DFT results

Formula & System & Theory & Remark & Result \\
\hline
vanadium–tellurium neutral-atom pair in isolation & head-on approach along the lowest potential curve found, at the stated c.m. energy & scalar-relativistic CCSD(T) & not checked against measurements & internuclear separation at closest approach for E = 1000 eV 0.613 Å; internuclear separation at closest approach for E = 3000 eV 0.4309 Å \\
helium–calcium neutral-atom pair in isolation & head-on approach along the lowest potential curve found, at the stated c.m. energy & scalar-relativistic r2SCAN & not checked against measurements & internuclear separation at closest approach for E = 1000 eV 0.2021 Å; internuclear separation at closest approach for E = 3000 eV 0.1026 Å \\
carbon–arsenic neutral-atom pair in isolation & head-on approach along the lowest potential curve found, at the stated c.m. energy & scalar-relativistic CCSD(T) & not checked against measurements & internuclear separation at closest approach for E = 1000 eV 0.3711 Å; internuclear separation at closest approach for E = 3000 eV 0.2262 Å \\
indium–bismuth neutral-atom pair in isolation & head-on approach along the lowest potential curve found, at the stated c.m. energy & scalar-relativistic ωB97M-V & not checked against measurements; lacks spin-orbit coupling, which matters here & internuclear separation at closest approach for E = 1 eV 2.202 Å; internuclear separation at closest approach for E = 3 eV 2.054 Å; internuclear separation at closest approach for E = 10 eV 1.819 Å; internuclear separation at closest approach for E = 30 eV 1.569 Å; internuclear separation at closest approach for E = 100 eV 1.288 Å \\
indium–xenon neutral-atom pair in isolation & head-on approach along the lowest potential curve found, at the stated c.m. energy & scalar-relativistic CCSD(T) & not checked against measurements & internuclear separation at closest approach for E = 1 eV 2.674 Å; internuclear separation at closest approach for E = 3 eV 2.334 Å; internuclear separation at closest approach for E = 10 eV 1.955 Å; internuclear separation at closest approach for E = 30 eV 1.618 Å; internuclear separation at closest approach for E = 100 eV 1.277 Å; internuclear separation at closest approach for E = 300 eV 1.010 Å \\
argon–iodine neutral-atom pair in isolation & head-on approach along the lowest potential curve found, at the stated c.m. energy & scalar-relativistic CCSD(T) & not checked against measurements & internuclear separation at closest approach for E = 1000 eV 0.601 Å; internuclear separation at closest approach for E = 3000 eV 0.4052 Å \\
chromium–lutetium neutral-atom pair in isolation & head-on approach along the lowest potential curve found, at the stated c.m. energy & scalar-relativistic PBE0 & not checked against measurements & internuclear separation at closest approach for E = 1 eV 2.001 Å; internuclear separation at closest approach for E = 3 eV 1.752 Å; internuclear separation at closest approach for E = 10 eV 1.512 Å; internuclear separation at closest approach for E = 30 eV 1.287 Å; internuclear separation at closest approach for E = 100 eV 1.039 Å; internuclear separation at closest approach for E = 300 eV 0.830 Å \\
an isolated pair of neutral S and Tc atoms & lowest electronic state found, head-on collision, by centre-of-mass energy & scalar-relativistic ωB97M-V & not checked against measurements & internuclear separation at closest approach for E = 1000 eV 0.541 Å; internuclear separation at closest approach for E = 3000 eV 0.3696 Å \\
nitrogen–palladium neutral-atom pair in isolation & head-on approach along the lowest potential curve found, at the stated c.m. energy & scalar-relativistic PBE0 & not checked against measurements & internuclear separation at closest approach for E = 1 eV 1.414 Å; internuclear separation at closest approach for E = 3 eV 1.344 Å; internuclear separation at closest approach for E = 10 eV 1.208 Å; internuclear separation at closest approach for E = 30 eV 1.032 Å; internuclear separation at closest approach for E = 100 eV 0.817 Å; internuclear separation at closest approach for E = 300 eV 0.631 Å \\
an isolated pair of neutral Kr and Hf atoms & lowest electronic state found, head-on collision, by centre-of-mass energy & scalar-relativistic LDA & not checked against measurements & internuclear separation at closest approach for E = 300 eV 0.921 Å; internuclear separation at closest approach for E = 1000 eV 0.679 Å; internuclear separation at closest approach for E = 3000 eV 0.503 Å \\
carbon–scandium neutral-atom pair in isolation & head-on approach along the lowest potential curve found, at the stated c.m. energy & scalar-relativistic CCSD(T) & not checked against measurements & internuclear separation at closest approach for E = 1 eV 1.348 Å; internuclear separation at closest approach for E = 3 eV 1.268 Å; internuclear separation at closest approach for E = 10 eV 1.110 Å; internuclear separation at closest approach for E = 30 eV 0.928 Å; internuclear separation at closest approach for E = 100 eV 0.719 Å; internuclear separation at closest approach for E = 300 eV 0.523 Å \\
isolated neutral Ti–Ti atom pair & head-on approach along the lowest potential curve found, at the stated c.m. energy & scalar-relativistic PBE0 & not checked against measurements & internuclear separation at closest approach for E = 1 eV 1.562 Å; internuclear separation at closest approach for E = 3 eV 1.484 Å; internuclear separation at closest approach for E = 10 eV 1.333 Å; internuclear separation at closest approach for E = 30 eV 1.148 Å; internuclear separation at closest approach for E = 100 eV 0.909 Å; internuclear separation at closest approach for E = 300 eV 0.695 Å \\